DFT results

HSE12s predicts that Mg2ZrIn intermetallic (#12) has a calculated band gap of 0.00 eV.